{"compound": "amorphous In-Zn-O with In:Zn = 1:3", "system": "O atom (bonded to 2 In and 2 Zn; 2.82 Å from the defect) at an O vacancy holding one H (charge -1; as H on metal; the missing O was bonded to 3 In and 1 Zn; nearest metals In at 1.7 Å, Zn at 2.0 Å, Zn at 2.2 Å, Zn at 2.7 Å and Zn at 3.0 Å)", "method": "DFT-r2SCAN", "remark": "such values missed their lab check; a learned potential made the glass; it may ionize in a larger cell; metals trap two of the electrons, and in HSE06 such forms are almost never as stable as charge +1", "electric quadrupole coupling constant C_Q of the O-17 nucleus [MHz]": 1.90, "η (EFG)": 0.86}
{"compound": "reaction CuCl* → Cu* + Cl* on Al-terminated θ-CuAl2(001) precovered with 21.9 Cu per nm²", "system": "lateral cell area: 1.46 nm²", "method": "harmonic transition-state theory on rev-vdW-DF2", "remark": "this method missed its lab check on clean surfaces' barriers; the surface itself rearranges; the layer rearranges into a lower form than its reference; the layer has a lower arrangement that the search missed; the layer is metastable; no saddle was found on the path; may be too fast, as any rise to the separated fragments isn't counted; a reactant or product has no intact minimum", "log10 of the reverse reaction rate per site in s⁻¹ at unit coverages and 300 °C": 13.1}
{"compound": "Si(100)-(2×1), with one H on each dimer atom", "system": "reaction Ru(tmm)(CO)3 → Ru(tmm)(CO)2* + CO (Ru(tmm)(CO)3 = tricarbonyl(trimethylenemethane)ruthenium), 1.18 nm² cell, gas at 10 Pa", "method": "transition-state theory on ωB97M-V//r2SCAN+rVV10", "remark": "r2SCAN+rVV10 missed its lab check on sticking probabilities; with estimated vibrations", "activation energy of the reaction from the adsorbed state, from the local Arrhenius slope at 250 °C [eV]": 1.60, "common logarithm of the forward reaction rate coefficient (per second, from the adsorbed state) at 250 °C": -1.6, "log10(k_rev/s⁻¹) at 250 °C": 1.7, "log10 of the reaction probability per surface collision at 250 °C": -14.9}
{"compound": "ZnTe", "system": "Ru_Zn defect", "method": "DD-RSH-CAM", "ZPL position for electron capture by a center of charge 0 [eV]": 1.75, "dFC (electron capture, initial charge state 0) [eV]": 0.21, "⟨ħω⟩ (e⁻ capture, initial q = 0) [meV]": 21, "lower bound on the Huang–Rhys factor S for electron capture in charge state 0": 9.7, "classical energy barrier to non-radiative electron capture by the defect in charge state 0 [eV]": 2.86, "peak photon energy emitted if electron capture by the 0 charge state is radiative [eV]": 1.54}
{"compound": "RuAl", "space_group": "Pm-3m", "system": "Al on Ru's site", "method": "r2SCAN + dilute-defect thermodynamics", "remark": "not checked against measurements; uses lower magnetic states in which it wasn't relaxed", "effective formation energy at 300 °C in the stoichiometric crystal [eV]": 0.96, "apparent defect formation energy at 300 °C, 0.2 at.% excess Al [eV]": 0.00, "apparent defect formation energy at 300 °C, 0.2 at.% excess Ru [eV]": 1.92}
{"compound": "the reaction (CH3)3CN* → CH3C(CH2)(CH3)N* + H* on Mo/N-terminated β-Mo2N(001)", "method": "r2SCAN+rVV10//rev-vdW-DF2", "remark": "not checked against measurements", "reaction energy with each species adsorbed separately [eV]": -0.05}
{"compound": "Al(110) slab, initially bare, with O surface coverage of 8.9 atoms per square nanometre", "system": "A = 0.90 nm² per surface cell", "method": "r2SCAN+rVV10", "remark": "a rebuilt layer, which a real surface needn't reach", "avg. Bader partial charge prior to modification, surface Al binding 1 added O [e]": -0.03, "mean Bader charge of surface Al bonded to 1 added O, after modification [e]": 0.66, "average backbond length to Al before the modification for surface Al bound to 1 of the added O (intact backbonds only) [Å]": 2.802, "mean bond distance from surface Al carrying 1 added O to its back-bonded Al neighbours, intact bonds, after modification [Å]": 2.854}
{"compound": "a-Si3N4 with 4.3 NH2 sites and 4.3 NH sites per nm² of surface", "system": "N atom (bonded to 2 C and Hf; one of 3 alike) of intact adsorbed Hf(NMe2)4, at a coverage of 0.86/nm²", "method": "r2SCAN ΔSCF on r2SCAN+rVV10 geometries", "remark": "not checked against measurements; one small patch, and a learned potential made the glass; the surface is metastable, as it has a lower form; a bond of the surface opens", "N 1s XPS peak shift in binding energy, with N bonded to 2 C and one Hf in vapor-phase Hf(NMe2)4 set to zero [eV]": -0.73, "N 1s binding-energy shift excluding final-state relaxation (reference: N bonded to 2 C and Hf in the gas-phase Hf(NMe2)4 precursor) [eV]": 0.16, "N 1s binding-energy shift due to final-state effects, relative to nitrogen bonded to 2 C and Hf in gaseous tetrakis(dimethylamido)hafnium [eV]": -0.89}
{"compound": "initially bare CoSi2(111), ending in a Si-Co-Si trilayer, after adsorbing 12.8 H per nm²", "system": "removal of one surface atom as SiH4(g), A = 1.10 nm² per surface cell", "method": "RPBE//r2SCAN+rVV10", "remark": "not checked against measurements; an upper bound", "ΔE_removal at the most favorable site found, with any ligands drawn from the surface [eV]": 1.47}
{"compound": "Mg atom adsorbed on free-standing defective graphene with a tetravacancy, one C and its first-neighbour shell being absent", "system": "as adsorbed", "method": "r2SCAN+rVV10", "q_Bader(Mg) [e]": 1.77, "m_Hirshfeld(Mg) [μB]": 0.00, "total spin moment M_tot [μB]": 0, "shortest Mg-C distance [Å]": 2.33}
{"compound": "atom of chlorine replacing scandium at the coincidence interface joining the (111) face of Al3Sc to the (0001) face of titanium", "system": "one impurity atom per 0.87 nm², near-coincidence match of 1:4 surface cells, in-plane rotation 0°, misfit accommodated by straining the titanium -1.6% and -1.6%", "method": "DFT-r2SCAN", "remark": "not checked against measurements; an idealized interface, with no sites tried inside the Ti; the conductor would break within itself first", "free-surface segregation energy from a substitutional site in bulk Al3Sc (negative if bound) (solute on the Ti fracture surface) [eV]": -4.31}
{"compound": "amorphous SiO2 with a monoclinic HfO2(001) overlayer", "system": "O atom (bonded to 1 H at 0.96 Å and 2 Hf at 2.09 to 2.11 Å; bonded to the added H; 0.3 Å into the monoclinic HfO2 from the interface) at interstitial H (charge +1; 0.4 Å into the amorphous SiO2 from the interface) in a stack", "method": "HSE06 ΔSCF", "remark": "atoms' shifts narrowly missed their lab check; one small model of the interface", "O 1s core-level shift relative to the mean binding energy inside the defect-free monoclinic HfO2 [eV]": 2.00}
{"compound": "amorphous-phase InGaZnO4", "system": "O atom (neighbours Zn at 1.87 Å (which has 4 O), Ga at 1.89 Å (4 O), In at 2.21 Å (6 O); 2.16 Å from the defect) at an O vacancy holding two H (charge 0; as two H on metals; the missing O was bonded to 1 In and 2 Ga; nearest metals Ga at 2.0 Å, Ga at 2.0 Å, In at 2.4 Å, Zn at 2.9 Å and Zn at 3.0 Å)", "method": "HSE06 ΔSCF on r2SCAN geometries", "remark": "not checked against measurements; a learned potential made the glass", "O 1s chemical shift in binding energy, referenced to the average of all O sites in the defect-free film [eV]": -0.23}
{"compound": "C replacing Si at the coincidence interface between Si-terminated CoSi2(111) and Si-terminated 3C-SiC(111)", "system": "on the highest-compression Si site, 1 solute per 1.10 nm², 9:13 surface-cell ratio, 13.9° in-plane rotation, SiC under 1.5% and 1.5% strain", "method": "DFT-r2SCAN", "remark": "not checked against measurements; an idealized interface, with no sites tried inside the SiC", "segregation energy relative to a substitutional site in bulk CoSi2 (negative = favorable segregation) [eV]": 0.80}
{"compound": "alpha-GeTe", "space_group": "R3m", "system": "Pb on Ge's site", "method": "DD-RSH-CAM", "remark": "this method missed its lab check", "only stable charge state [e]": 0.00}
{"compound": "amorphous Al2O3 with 7.2 F atoms/nm²", "system": "surface Al atom (bonded to F and 4 O, and to Br of the adsorbate; 1.8 Å below the adsorbate-free surface's top heavy atom) beside intact adsorbed HBr, at a coverage of 0.90/nm²", "method": "r2SCAN ΔSCF on r2SCAN+rVV10 geometries", "remark": "its lab check passed, but had no case like this; one small patch, and a learned potential made the glass; the surface is metastable, as it has a lower form; a bond of the surface opens", "EB(Al 2p3/2) − EB(substrate Al 2p3/2) [eV]": 0.66, "Al 2p3/2 initial-state shift vs. the substrate line [eV]": 0.63, "Al 2p3/2 XPS shift due to final-state effects, measured from the substrate's own peak [eV]": 0.03}
{"compound": "(0001)-oriented wurtzite Al0.67Sc0.33N between short-circuited tantalum-terminated TaC(111) electrodes", "system": "monodomain ordered-alloy ferroelectric (zigzag minority-cation chains) 8 cation layers thick, B1 TaC constrained to its in-plane lattice, abrupt interfaces", "method": "PBEsol on r2SCAN+rVV10 geometries", "remark": "not checked against measurements; carriers spilled into the film in r2SCAN+rVV10, so barriers and fields reflect a pinned band edge, not the interface", "electric field across the film thickness (negative when opposing the polarisation) [MV/cm]": -6.5}
{"compound": "gas-phase dissociation Hdmap → (CH3)2NCH2C(CH3)OH + H", "system": "parent molecule: 1-dimethylamino-2-propanol", "method": "ωB97M-V//ωB97X-D3(BJ)", "remark": "not checked against measurements", "bond dissociation energy at 0 K [eV]": 3.87}
{"compound": "the reaction SiH4* → SiH3* + H* on Si-terminated C49-TiSi2(021) (axes a < c < b)", "method": "harmonic transition-state theory on RPBE//rev-vdW-DF2", "log10 of the reverse reaction rate per site in s⁻¹ at unit coverages and 300 °C": 3.3, "reactive sticking coefficient at 300 °C (log10)": -6.4}
{"compound": "zinc-blende InP", "space_group": "F-43m", "system": "Pt on In's site", "method": "DFT-HSE06", "r_min(Pt–P), charge state q = +1 [Å]": 2.32, "displacement of Pt from the lattice site in charge state +1 [Å]": 0.17, "r_min(Pt–P), charge state q = 0 [Å]": 2.34, "displacement of Pt from the lattice site in charge state 0 [Å]": 0.12, "r_min(Pt–P), charge state q = -1 [Å]": 2.32, "displacement of Pt from the lattice site in charge state -1 [Å]": 0.03}
{"compound": "HNMe2 adsorbed on chlorinated monoclinic HfO2(-111), with 2.3 terminal Cl and 6.9 bridging Cl per nm²", "system": "undissociated, 0.76 molecules/nm²", "method": "r2SCAN+rVV10", "remark": "not checked against measurements", "E_ads (negative for stable adsorption) [eV]": -0.56}
{"compound": "(101)-oriented alpha-cristobalite SiO2 with 4.9 Q3 Si-OH surface sites per nm²", "system": "band of the Mo-O stretch of OH bonded to Mo (one mode per cell) at the reacting site after the step O-MoCl4* + H2O + H2O → O-MoCl3(OH)* + HCl + H2O (earlier: MoCl5 binds at O-H and loses Cl as HCl), A_cell = 1.6 nm²", "method": "DFT-PBEsol", "remark": "such values missed their lab check in r2SCAN+rVV10; the product may have lower forms", "harmonic frequency [cm-1]": 693}
{"compound": "gas-phase reaction NbI5 + H2O → NbI4(OH) + HI", "method": "r2SCAN-D4//PBE0-D3(BJ)", "remark": "not checked against measurements; the barrier from the reactants' complex may be much higher", "one-step barrier height in enthalpy at 298 K with respect to the free reactants [kJ/mol]": 12.6}
{"compound": "Cl overlayer of adatoms on Si-terminated TaSi2(10-12)", "system": "lateral cell area: 1.53 nm²", "method": "rev-vdW-DF2", "remark": "not checked against measurements; the surface itself rearranges", "mean energy of formation per adsorbate from Cl2(g) at 7.9 per nm² [eV]": -1.99, "mean energy of formation per adsorbate from Cl2(g) at 11.1 per nm² [eV]": -1.77}
{"compound": "amorphous indium gallium zinc oxide with an atomic ratio of In:Ga:Zn = 2:1:3", "system": "O atom (bonded to 1 In and 3 Zn; 3.77 Å from the defect) at interstitial H (charge -1; as a hydroxyl; nearest metals Zn at 2.5 Å, Zn at 2.6 Å, In at 2.7 Å, In at 2.9 Å and Zn at 2.9 Å)", "method": "HSE06 on r2SCAN geometries", "remark": "such values missed their lab check; a learned potential made the glass; it may ionize in a larger cell; metals trap two of the electrons, and in HSE06 such forms are almost never as stable as charge +1", "electric quadrupole coupling constant C_Q of the O-17 nucleus [MHz]": 2.38}
{"compound": "amorphous indium gallium zinc oxide with an atomic ratio of In:Ga:Zn = 2:1:2", "system": "O atom (bonded to 3 In; 3.22 Å from the defect) at an O vacancy (charge 0; the missing O was bonded to 1 In and 2 Ga; nearest metals Ga at 1.2 Å, In at 1.9 Å, Ga at 2.1 Å, Ga at 3.3 Å and Zn at 3.4 Å)", "method": "DFT-r2SCAN", "remark": "not checked against measurements; a learned potential made the glass; it may ionize in a larger cell; with the core hole its sign may differ", "initial-state O 1s core-level shift (CLS) from the mean O binding energy in the defect-free film [eV]": -0.70, "initial-state O 1s core-level shift (CLS) from the same atom's binding energy in the pristine structure [eV]": -0.13}
{"compound": "Mn-substituted polar orthorhombic ZrO2 with Mn on 3.12% of cation sites and 1.56% of the O sites vacant to compensate it", "system": "fully relaxed, single Zr31MnO63 SQS", "method": "DFT (LDA)", "remark": "not checked against measurements", "K_VRH [GPa]": 217, "shear modulus (Voigt–Reuss–Hill average) [GPa]": 102}
{"compound": "Sb substituting for Si at the coincidence interface of tetragonal WSi2(110) with Si-terminated 3C-SiC(111)", "system": "A = 0.71 nm² per solute, coincidence lattice of 4:9 surface meshes, azimuthal rotation 0.2°, SiC strained by -1.7% and -2.5%", "method": "DFT-PBEsol", "remark": "the same calculation in r2SCAN missed its lab check; an idealized interface, with no sites tried inside the SiC", "effect of solute on work of separation, per solute atom, Rice-Wang (positive = cohesion-enhancing, negative = embrittling), WSi2-side fracture surface carrying the solute [eV]": -1.22}
{"compound": "dissociative attachment process e + NiI2 → I⁻ + NiI in the gas phase", "method": "PBE0-D3(BJ)//ωB97X-D3(BJ)", "remark": "not checked against measurements", "reaction threshold energy from thermochemistry at 0 K [eV]": -0.42}
{"compound": "wurtzite AlN with Hf on 2.08% of the cation sites and C on 2.08% of the anion sites", "system": "stress-free, one quasi-random Al47HfCN47 cell", "method": "r2SCAN+rVV10", "longitudinal bulk acoustic wave velocity along the c axis, open circuit [km/s]": 10.73}
{"compound": "W2C", "space_group": "Pbcn", "method": "optB88-vdW//rev-vdW-DF2", "remark": "not checked against measurements", "harmonic formation enthalpy at 298 K [eV per atom]": -0.061}
{"compound": "amorphous indium gallium zinc oxide with an atomic ratio of In:Ga:Zn = 2:1:1", "system": "O atom (neighbours Zn at 1.99 Å (which has 4 O), In at 2.06 Å (5 O), In at 2.18 Å (6 O); 2.84 Å from the defect) at an O vacancy holding one H (charge -1; as H on metal; the missing O was bonded to 2 In and 2 Zn; nearest metals Zn at 1.5 Å, In at 2.1 Å, In at 2.2 Å, Zn at 2.4 Å and In at 3.4 Å)", "method": "DFT-r2SCAN", "remark": "not checked against measurements; a learned potential made the glass; it may ionize in a larger cell; metals trap two of the electrons, and in HSE06 such forms are almost never as stable as charge +1; without the cell's charged background, about 0.2 eV higher per unit of positive charge; with the core hole its sign may differ", "initial-state O 1s core-level shift (CLS) from the mean O binding energy in the defect-free film [eV]": -0.63, "initial-state O 1s core-level shift (CLS) from the same atom's binding energy in the pristine structure [eV]": -0.52}